Calculated properties

[DFT (LDA)] Ag2PbSnCl6 (R3), Zn substituting for Ag (site 2 of 2), 25% Zn (remark: doubtful): total spin magnetic moment of the cell = 0.340 Bohr magnetons, maximum local spin moment = 0.058 Bohr magnetons
[DFT (r2SCAN)] triclinic CGe6Si5Sn2 (P1, triclinic), neutral interstitial copper (Cu_{i}), 28-atom supercell: total spin magnetic moment of the cell = 0.996 Bohr magnetons, maximum local spin moment = 0.115 Bohr magnetons
[DFT (PBEsol)] tetragonal yttrium vanadium oxide YVO4 (I41/amd, tetragonal), platinum atom occupying an yttrium lattice site (Pt_{Y}), 1 out of 6: total spin magnetic moment of the cell = 1 Bohr magnetons, maximum local spin moment = 0.426 Bohr magnetons
[r²SCAN+rVV10] Ca2Al2O5 (Ima2), As substituting for O (site 1 of 3), 10% As: total spin magnetic moment of the cell = 1 Bohr magnetons, maximum local spin moment = 0.493 Bohr magnetons